Simulation summary

Formula; Space group; System; Method; Remark; Result
Zn32PoO16S15; I-4; -; r2SCANh; -; average volume per atom 15.4 Å³/atom
Ag2CdSiTeSe3; P1; -; r2SCAN+rVV10; -; "ρ_calc 5.69 g/cm^3; energy relative to the most stable decomposition products 51 meV per atom; E_coh per atom 3.23 eV atom⁻¹"
Hf3Zr2Ge3 (11-22); P6_3/mcm; -; r2SCAN; -; work function φ 3.78 eV
AgCuCdSiSe4; I-4; -; r2SCAN+rVV10; -; formation enthalpy -0.43 eV atom⁻¹
Ra8In8O19 (010); Cm; -; r2SCAN; may be polar; surface formation energy 1.09 J m-2
ScNiB2; Pnma; (001) surface, no spin; r2SCAN; -; work function φ 3.98 eV
TlWCl6; Cm; -; r2SCAN; -; "ρ_calc 4.17 g/cm^3; energy relative to the most stable decomposition products 9 meV per atom; E_coh per atom 3.35 eV atom⁻¹"
ZnScAlO4; Cmcm; -; HSE06; -; calculated E_g^dir 4.70 eV
InAsSe; Pm; -; r2SCAN+rVV10; -; "rigidity modulus 11 GPa; modulus of elasticity in tension 29 GPa"
orthorhombic europium orthosilicate (013); -; -; r2SCAN; -; surface formation energy 0.82 J m-2
NiAl8W7O32; C2; -; r2SCAN+U; -; "ρ_calc 7.17 g/cm^3; energy relative to the most stable decomposition products 37 meV per atom"
rhombohedral BiAlO3; R3c; -; r2SCAN+rVV10; -; calculated bandgap 3.38 eV
Zn3Te2S; Cc; -; HSE06; -; "calculated E_g^dir 2.35 eV; calculated band gap with SOC 2.15 eV"
Ba3ZnGe2; P2_1/c; -; r2SCAN+rVV10; -; total magnetic moment per atom 0.00 μ_B/atom
Bi3InTa4O16; P2; -; r2SCANh; -; "calculated E_g^dir 4.15 eV; ρ_calc 8.91 g/cm^3; energy relative to the most stable decomposition products 55 meV per atom"
Ba2PrSbO6; R-3; -; PBEsol; -; energy to promote an f electron to empty band states (Hubbard-I limit) 5.1 eV